We ran DFT-PBE on SrHgAsBr [No. 25] and found that its harmonic mean of the directional hole effective masses is 0.829 m_e, its G_Hill is 9.50 GPa, its Hill-averaged Young's modulus is 24.47 GPa, its Poisson's ratio νH in the Hill approximation is 0.288 and its polycrystalline longitudinal sound velocity is 2.385 km/s.
When ordered Cd0.5Zn0.5Se [No. 115] (+3% biaxial (001) strain at constant perpendicular cell length) is calculated with AM05, the harmonic mean of the directional hole effective masses is 0.169 m_e.
We ran DFT-r2SCAN on Sr2HfZrO6 [No. 87] ((001)-plane biaxial strain: +0.8%) and found that its harmonic mean of the directional hole effective masses is 2.199 m_e, its E_strain is 1.661 meV atom⁻¹ and its mean in-plane stress (negative in compression) is 2.384 GPa.
When HAlO2 [No. 36] ((010)-plane biaxial strain: -0.8%) is calculated with DFT (LDA), the harmonic mean of the directional hole effective masses is 1.204 m_e, the E_strain is 1.288 meV atom⁻¹ and the mean in-plane stress (negative in compression) is -3.524 GPa.
We ran DFT-PBEsol on ScTaO4 [No. 65] and found that its harmonic mean of the directional hole effective masses is 2.248 m_e.
We ran GLLB-SC on SiGe3O8 [C2] (+2% uniaxial strain along [010]) and found that its harmonic mean of the directional hole effective masses is 3.392 m_e.
We ran BLYP+D3(BJ) on In2O3 [No. 148] (strained +1.8% in shear between [0001] and [11-20]) (remark: doubtful) and found that its harmonic mean of the directional hole effective masses is 2.352 m_e.
We ran PBE+D3(BJ) on a freestanding sheet of CuAlI4 (biaxially strained in plane by +0.5%) (remark: doubtful) and found that its harmonic mean of the directional hole effective masses is 0.849 m_e.